Computed values

1. alpha-Al₂O₃, Ag_Al center, charge 0, spin 1, about C3 symmetry, nucleus: O with 3 Al at 1.84 to 1.99 Å and 1 Ag at 2.13 Å, 2.13 Å from the atom with the most spin, mean of 3 alike: DD-PBE0 on HSE06 geometries isotropic ¹⁷O hyperfine coupling a -30.9 MHz, axial ¹⁷O hyperfine coupling b (A∥ = a + 2b) -16.4 MHz, quadrupole coupling eQVzz/h of ¹⁷O 2.80 MHz, net spin on the atom (in its Voronoi cell) 0.178 electrons
2. monoclinic HfO₂ in P2₁/c, monoclinic, Al_Hf–Sn_Hf pair, charge 0, spin 1/2, about C1 symmetry, nucleus: O with 1 Sn at 2.04 Å and 2 Hf at 2.07 to 2.17 Å, 2.77 Å from the atom with the most spin: PBEsol on HSE06 geometries (remark: a lower, rearranged state exists) isotropic ¹⁷O hyperfine coupling a -4.64 MHz, axial ¹⁷O hyperfine coupling b (A∥ = a + 2b) -9.83 MHz, quadrupole coupling eQVzz/h of ¹⁷O -3.44 MHz, net spin on the atom (in its Voronoi cell) 0.061 electrons